Crystal & Space group & Case & Method & WF [eV] \\
\hline
AuBaSi & Immm, #71 & (013) surface & r²SCAN & 2.74 \\
Au3P2 & R-3m, #166 & (10-10) surface & r²SCAN & 5.33 \\
Ni2SrB2 & I4/mmm, #139 & (001) surface, NSP calculation & r²SCAN & 2.38 \\
covellite CuS & P63/mmc, #194 & (21-30) surface & r²SCAN & 5.35 \\